Task: estimate the r2SCAN molecular dynamics result for the recoil ejection of Mo from the surface of clean Mo(100) + 5.1 S/nm² (one trajectory following a 7.681 eV push of Mo directly away from the surface along its normal, 9 Mo-Mo and 2 Mo-S bonds holding it, 1.06 Å beneath the uppermost atom, 0.79 nm² cell at 0 K).
Answer: gain in potential energy (at 149.39 fs) 6.43 eV, gain in potential energy (at 196.1 fs) 6.40 eV and gain in potential energy (at 251.31 fs) 6.57 eV